DFT results

Within r²SCAN, tetragonal yttrium orthovanadate (YVO4) (I4_1/amd, #141) (at 600 K) is found to have a phonon thermal conductivity (κph) of 4.6 W/(m·K), an isotopically pure lattice thermal conductivity of 4.6 W/(m·K), a lattice thermal conductivity at a grain size of 100 nm of 3.9 W/(m·K), a phononic thermal diffusivity of 1.6 mm²/s, a heat capacity at constant volume (Cv) of 2.83 MJ/(m³ K) and an anharmonic linewidth/frequency (heat-capacity-weighted, %) of 4.1.